DFT results

BHCl* dissociation to BH* + Cl* at the (100) surface of rhodium; rev-vdW-DF2 (remark: this method missed its lab check); activation barrier from the adsorbed reactant 0.02 eV
the reaction SiH(CH3)3* → Si(CH3)3* + H* on Mo(110) precovered with 10.7 F per nm², 1.12 nm² cell; r²SCAN+rVV10//rev-vdW-DF2 (remark: the same calculation in rev-vdW-DF2 missed its lab check on clean surfaces' barriers; the layer rearranges into a higher form than its reference, and a lower one may exist; the layer has a lower arrangement that the search missed); activation barrier from the adsorbed reactant 0.14 eV
H2O* dissociation to OH* + H* at the (100) surface of iridium; RPBE//rev-vdW-DF2; activation barrier from the adsorbed reactant 0.77 eV; energy of the transition state relative to the gas-phase reactant 0.63 eV
N2O* decomposition to NO* and N* on the (0001) face of ruthenium carrying 2.5 acetylacetonate groups per square nanometer, 1.59 nm² cell, acac: acetylacetonate; optB88-vdW//rev-vdW-DF2 (remark: the same calculation in rev-vdW-DF2 missed its lab check on clean surfaces' barriers); activation barrier from the adsorbed reactant 0.11 eV; reverse activation barrier from the separately adsorbed products 1.94 eV; energy of the transition state relative to the gas-phase reactant -1.31 eV